DFT results

Mg2InPN4 (space group Pmn21, orthorhombic), point defect Zn_In, in equilibrium with the phases into which the crystal would decompose by r²SCAN with HSE06 band edges (remark: further charges may be stable) -> charge-state 0 formation energy (EF at the VB maximum) 1.57 eV, charge-state -1 formation energy (EF at the VB maximum) 2.34 eV
Ce3AlTiS7 (cerium aluminum titanium sulfide) (space group P63, hexagonal), (10-10) surface, terminated by S over S and Ce by r²SCAN -> γ_surf 0.75 J/m²
4H-SiC, (Mg_Si + Si_C) complex by r²SCAN -> E_bind for (Mg_Si–Si_C)⁰ from Mg_Si⁰ + Si_C⁰ (> 0 is attractive) 1.41 eV, E_bind for (Mg_Si–Si_C)⁻¹ from Mg_Si⁻¹ + Si_C⁰ (> 0 is attractive) 0.72 eV, E_bind for (Mg_Si–Si_C)⁻² from Mg_Si⁻² + Si_C⁰ (> 0 is attractive) -0.43 eV
w-BAs, (10-10) surface, terminated by BAs over BAs, from the bulk band edges by HSE06 -> E_vac − E_VBM 4.89 eV
C15 YFe2, (110) surface, terminated by a half layer of Fe over YFe by r²SCAN -> mean in-plane tensile surface stress 0.8 N/m
Ba2Nb15O32 (barium niobium oxide) (space group R-3, rhombohedral), (10-11) surface, terminated by a half layer of O over Nb and, on the other side, terminated by a half layer of O over NbO3 by r²SCAN -> mean surface energy γ 1.35 J/m², half the trace of the mean surface stress tensor (tensile positive) -1.2 N/m
BaCu6Ge2S8 (space group Pbcm, orthorhombic), point defect V_Ge, site 4c at 0.01 0.25 0 by r²SCAN with HSE06 band edges -> unpaired electron count at charge -1 1, unpaired electron count at charge -2 0.00
Pd2Al (space group Pnma), neutral Al vacancy, Al-rich by r²SCAN -> E_f (unrelaxed) 3.06 eV, change in total magnetic moment 0.0 μB